{"formula": "Nd-substituted polar orthorhombic HfO2 with Nd on 12.5% of cation sites and 3.12% of the O sites vacant to compensate it", "case": "stress-free, one quasi-random Hf28Nd4O62 cell, uniform polarization reversal with oxygen crossing the cation planes, through Pbcm", "xc": "DFT (PBEsol)", "remark": "not checked against measurements; the polar phase is strongly distorted; includes an atom's hop to another site", "switching barrier E_b [meV per formula unit]": 184.7, "energy difference between the reversed and initial states at fixed dopant positions [meV per formula unit]": 25.7, "spontaneous polarization P_s (half the switched charge along c) [μC/cm²]": 75.3}
{"formula": "α-cristobalite SiO2(101) with 4.9 single silanols per nm²", "case": "Al atom (bonded to 3 N, and to O of the surface) of intact adsorbed Al(NMe2)3, coverage 0.61 per nm²", "xc": "r²SCAN ΔSCF on r²SCAN+rVV10 geometries", "remark": "its lab check passed, but had no case like this; its calibration, in a metal, may not carry over; at best metastable, as a reacted form is lower", "Al 2p3/2 BE (vs. E_vac of the adsorbate-free surface, one-point calibration to experiment) [eV]": 79.18}
{"formula": "reactant complex of the gas-phase reaction CoCp(CO) + Si(OH)(NH2)3 → CoH(OSi(NH2)3)Cp(CO)", "case": "triplet; second reactant: a molecular model of a silanol on nitride; surface modeled: silicon nitride", "xc": "PBE0-D3(BJ)//ωB97X-D3(BJ)", "remark": "not checked against measurements", "H − H(separated reactants) at 298 K [kJ/mol]": -64.3}
{"formula": "gaseous InMe2(iPr-amd)", "case": "iPr-amd: N,N'-diisopropylacetamidinato", "xc": "PBE0-D3(BJ)", "permanent dipole moment [D]": 2.26, "HOMO level [eV]": -5.80, "computed HOMO–LUMO gap [eV]": 5.46, "zero-point vibrational correction [kJ/mol]": 826.0, "standard-state entropy at 298 K [J/(mol K)]": 606, "harmonic vibrational frequency of the most intense IR band [cm⁻¹]": 1585}
{"formula": "fluorinated monoclinic HfO2(001), with 7.6 bridging F per nm²", "case": "recoil ejection of F from the surface, kick along the outward normal to the F atom, which has 2 F-Hf bonds to the surface and is outermost, 1.06 nm² cell at 0 K", "xc": "r²SCAN molecular dynamics", "remark": "not checked against measurements; the fragment may still share charge with the slab where its flight was stopped; from the kinematics of one elastic head-on hit from behind, so not a sputtering threshold", "minimum He projectile energy E_min for the threshold recoil [eV]": 14.4, "minimum Ne projectile energy E_min for the threshold recoil [eV]": 8.30, "minimum Ar projectile energy E_min for the threshold recoil [eV]": 9.49, "minimum Kr projectile energy E_min for the threshold recoil [eV]": 13.8, "minimum Xe projectile energy E_min for the threshold recoil [eV]": 18.8, "minimum incident electron energy to transfer the threshold recoil energy [keV]": 67.3}
{"formula": "a-In–Ga–Zn–O with cation ratio In:Ga:Zn = 2:1:1", "case": "O atom (neighbours Ga at 1.84 Å (which has 4 O), Zn at 2.01 Å (4 O), In at 2.10 Å (5 O); 2.46 Å from the defect) at an O vacancy (charge +2; the missing O was bonded to 2 In and 1 Zn; nearest metals In at 2.2 Å, Zn at 2.4 Å, In at 2.4 Å, In at 3.1 Å and Zn at 3.2 Å)", "xc": "r²SCAN with a full core hole", "remark": "such values missed their lab check; a learned potential made the glass", "O K-edge NEXAFS onset shift referenced to the same atom without the defect [eV]": -0.27, "shift of the intensity-weighted mean energy of the O K-edge absorption vs. the same atom with the defect absent [eV]": -0.20}
{"formula": "alpha-Al2O3", "sg": "R-3c", "case": "N on O's site next to interstitial H, charge -1, spin 1/2, about C1 symmetry, nucleus: O with 4 Al at 1.86 to 1.97 Å and 1 H at 2.02 Å, 2.02 Å from the atom with the most spin", "xc": "r²SCAN on HSE06 geometries", "remark": "this charge is never the stable one; in a test radical the isotropic part was over 25% off the all-electron value", "¹⁷O Fermi contact term [MHz]": -44.1, "¹⁷O axial hyperfine parameter b with A∥ = a + 2b [MHz]": -9.66}
{"formula": "bare Si(100), with buckled dimers (p(2×2))", "case": "F atom (in C4F6, which has no bond to the surface; bonded to C; F-C 1.30 Å; one of 2 alike) of reacted octafluorocyclobutane (split into C4F6 (with no bond to the surface) and 2 × F (on Si)), coverage 0.85 per nm²", "xc": "r²SCAN ΔSCF on r²SCAN+rVV10 geometries", "remark": "not checked against measurements; other products may be lower", "initial-state contribution to the fluorine 1s chemical shift from fluorine bonded to carbon in C4F8 vapour [eV]": 0.49}
{"formula": "O-precovered Mo(110) (θ_O = 0.5 ML, 2×1, threefold hollows) after F adsorption to a coverage of 14.3 nm⁻²", "case": "removal of one surface atom as MoOF4(g), 1.12 nm² cell", "xc": "rev-vdW-DF2//r²SCAN+rVV10", "remark": "not checked against measurements; a rebuilt layer, which a real surface needn't reach; an upper bound", "lowest-energy removal cost among the sites examined, any ligands taken off the surface [eV]": 2.95}
{"formula": "Ru(0001) slab, initially bare, with O surface coverage of 1.3 atoms per square nanometre", "case": "reaction H2O(g) → O(surface) + H2(g), 0.76 nm² cell", "xc": "RPBE//r²SCAN+rVV10", "remark": "r2SCAN+rVV10 missed its lab check", "mean ΔE_rxn from zero up to this coverage [eV]": -0.23}
{"formula": "TiN(001)/a-HfO2/TiN(001) stack with 5.2 extra O atoms per nm²", "case": "interstitial Cl (2.3 Å into the amorphous HfO2 from the electrode's outer plane; nearest its centre are Cl at 0.0 Å, Ti at 2.4 Å and Hf at 2.6 Å) in a stack", "xc": "PBEsol on r²SCAN geometries", "remark": "atoms' shifts narrowly missed their lab check; one small model of the interface; the stack has a lower, rebuilt form; includes a wider rearrangement of the stack", "average initial-state O 1s BE shift due to the defect for the 2 atoms in the higher-valued of 2 groups 3.3 Å from its center [eV]": 0.06, "defect-induced initial-state Ti 2p core-level shift for one atom 3.5 Å from the defect center [eV]": 0.36}
{"formula": "a-InGaZnO4 (low density, 5.53 g/cc)", "case": "In atom (bonded to 5 O; 3.38 Å from the defect) at an O vacancy (charge 0; the missing O was bonded to 1 In and 2 Ga; nearest metals Ga at 1.5 Å, In at 1.7 Å, Ga at 2.5 Å, Zn at 3.3 Å and In at 3.4 Å)", "xc": "LAK on r²SCAN geometries", "remark": "such values missed their lab check, which had only other elements; a learned potential made the glass", "C_Q (e²qQ/h) of ¹¹⁵In [MHz]": 297}
{"formula": "gas-phase dissociative ionization e⁻ + acac → CH3CCHC(O)CH3 + O⁺ + 2 e⁻", "case": "parent molecule: the neutral radical of the acetylacetonato ligand", "xc": "ωB97M-V//ωB97X-D3(BJ)", "remark": "not checked against measurements; unsure, as CCSD(T) disagrees", "0 K thermochemical limit for the reaction [eV]": 19.31}
{"formula": "Si,C-codoped wurtzite Al0.67Sc0.33N with 4.17% of the cation sites occupied by Si and 4.17% of the anion sites by C", "case": "stress-free, one quasi-random Al30Sc16Si2C2N46 cell", "xc": "DFT (PBEsol)", "remark": "the same calculation in r2SCAN+rVV10 missed its lab check", "ε_∞,⊥": 5.56, "ε_zz^∞ (z ∥ c)": 5.93}
{"formula": "the reaction AlH3(N(CH3)3)* → AlH3* + N(CH3)3* on W(110)", "xc": "rev-vdW-DF2", "remark": "this method missed its lab check; the barrier may be too low, as DFT didn't follow the whole path; it probably has a faster way to split", "E_a from the adsorbed reactant [eV]": 1.43, "TS energy vs. gas-phase reactant [eV]": -2.40}
{"formula": "Cu2O(100) slab with 5.6 bridge-bonded OH per nm² (native Cu oxide model)", "case": "reaction O-H* + HfCl4 → O-HfCl3* + HCl at a full inhibitor layer of aniline (bound by aniline + OH* → C6H6N* + H2O; 4.2 per nm²), less one molecule per cell,, 1.43 nm² cell, gas at 10 Pa", "xc": "transition-state theory on r²SCAN+rVV10", "remark": "not checked against measurements; with estimated vibrations", "log10 of the net rate per site in s⁻¹ at 150 °C, ignoring competing reactions": 3.1, "log10 of the net rate per site in s⁻¹ at 250 °C, ignoring competing reactions": 4.0, "log10 of the net rate per site in s⁻¹ at 350 °C, ignoring competing reactions": 3.9}